- Sb2Se3 (diantimony triselenide), Bi at the Se position (Bi_Se) (site 1 of 2) in a sheet, 1 in 18: r²SCAN (remark: doubtful: the result may have an error that comes from the set-up or the analysis) workfunction 4.48 eV
- tungsten titanium oxide WTiO4 (space group I4_1md), (110) face, 11.9 Å film: LDA workfunction 5.11 eV